Computed values

## InSbSe2Te, atomically thin sheet
PBEsol results
remark: doubtful
ionization energy: 5.34 eV

## In5GaSe6, sheet, +2% biaxial strain in its plane
PBE+rVV10L results
ionization energy: 5.83 eV